Calculated properties

Q: What does PBEsol on r2SCAN geometries give for Pd replacing Nb at the peak of the γ-surface path for a 1/2[1$\bar{1}$1] displacement on (110) in niobium in Im$\bar{3}$m, cubic (remark: not checked against measurements)?
A: The E$_{seg}$ at the site nearest the fault plane, negative for binding is 0.202 eV and the segregation energy at the lowest-energy site near the fault (negative = bound) is 0.064 eV.

Q: What does RPBE on rescaled r2SCAN geometries (VASP) give for Al-site Zr at the (111) ISF in aluminum in Fm$\bar{3}$m, cubic (remark: not checked against measurements; the reference site may not be converged)?
A: The E$_{seg}$ at the site nearest the fault plane, negative for binding is -0.163 eV.